Compound, Space group, Case, Theory, Vacuum work function [eV]
TaAl, Cmmm, "(010) surface, 14.8 Å film", DFT-r2SCAN, 4.07